Computed values

[PBEsol ΔSCF on r²SCAN+rVV10 geometries] clean Ir(111), Co atom (in C11H10Co2O5; bonded to 5 C and Co) of the adsorbed product of the step CCTBA → CO* + C11H10Co2O5* (CCTBA dissociates at its Co-C bond), θ = 0.98 nm⁻² (remark: its lab check passed, but had no case like this; its calibration, in a metal, may not carry over; the product may have lower forms; a charge-transfer final state, so the main line may lie higher; less sure for a transition metal in a compound): Co 2p3/2 binding energy (referenced to the Fermi level, calibrated to one measured line) = 779.69 eV
[PBEsol ΔSCF on r²SCAN+rVV10 geometries] bare Co(0001), surface Co atom (bonded to 9 Co, and to Cl and Ta of the adsorbate; 0.1 Å above the adsorbate-free surface's top heavy atom; one of 2 alike) beside intact adsorbed TaCl5, coverage 1.19 per nm² (remark: its lab check passed, but had no case like this; its calibration, in a metal, may not carry over; about the mean of a spin-split line): Co 2p3/2 binding energy (referenced to the Fermi level, calibrated to one measured line) = 778.22 eV
[PBEsol ΔSCF on r²SCAN+rVV10 geometries] clean GaN(10-10) slab, Co atom (bonded to 7 C, and to Ga of the surface) of intact adsorbed CoCp(CO)2, θ = 1.01 nm⁻² (remark: its lab check passed, but had no case like this; its calibration, in a metal, may not carry over; less sure for a transition metal in a compound): Co 2p3/2 binding energy (referenced to the vacuum level of the adsorbate-free surface, calibrated to one measured line) = 785.41 eV
[r²SCAN ΔSCF on r²SCAN+rVV10 geometries] bare CoSi2(111), ending in a Si-Co-Si trilayer, surface Co atom (bonded to 7 Si, and to Mo of the adsorbate; 0.7 Å below the adsorbate-free surface's top heavy atom) beside intact adsorbed MoCl5, coverage 0.91 per nm² (remark: its lab check passed, but had no case like this; its calibration, in a metal, may not carry over; at best metastable, as a reacted form is lower): Co 2p3/2 binding energy (referenced to the Fermi level, calibrated to one measured line) = 778.58 eV
[r²SCAN ΔSCF on r²SCAN+rVV10 geometries] α-cristobalite SiO2(101) with 4.9 single silanols per nm², Co atom (in CoHS; bonded to S, and to 2 O of the surface) of the adsorbed product of the step O-Co(C5H5)* + H2S → O-Co(SH)* + CpH (earlier: CoCp2 binds at O-H and loses Cp as CpH), coverage 0.61 per nm² (remark: its lab check passed, but had no case like this; its calibration, in a metal, may not carry over; the product may have lower forms; less sure, as electrons probably drifted into a level that the hole pulls down; about the mean of a spin-split line; functionals disagree widely; less sure for a transition metal in a compound): Co 2p3/2 binding energy (referenced to the vacuum level of the adsorbate-free surface, calibrated to one measured line) = 787.10 eV
[PBEsol ΔSCF on r²SCAN+rVV10 geometries] clean AlN(10-10) slab, Co atom (in C12H10Co2O6; bonded to 5 C, and to Al of the surface) of reacted dicobalt hexacarbonyl tert-butylacetylene (rearranged), θ = 0.59 nm⁻² (remark: its lab check passed, but had no case like this; its calibration, in a metal, may not carry over; other products may be lower; less sure, as electrons probably drifted into a level that the hole pulls down; less sure for a transition metal in a compound): Co 2p3/2 binding energy (referenced to the vacuum level of the adsorbate-free surface, calibrated to one measured line) = 785.74 eV